Simulation summary

crystal & case & method & remark & initial-state In 1s binding energy relative to the average for indium in the defect-free film [eV] & initial-state contribution to the In 1s binding energy shift, referenced to the same atom with no defect present [eV] \\
\hline
amorphous InGaZnO4 (cooled at 270 K/ps) & In atom (neighbours O at 2.05, 2.10, 2.14, 2.16, 2.41 and 2.60 Å; nearest metal Zn at 2.91 Å; 3.26 Å from the defect) at interstitial H (charge +1; as a hydroxyl; nearest metals Zn at 2.3 Å, In at 2.5 Å, Zn at 2.8 Å, In at 2.9 Å and Zn at 3.1 Å) & r²SCAN & not checked against measurements; a learned potential made the glass; without the cell's charged background, about 0.2 eV higher per unit of positive charge; with the core hole its sign may differ & 0.25 & 0.41 \\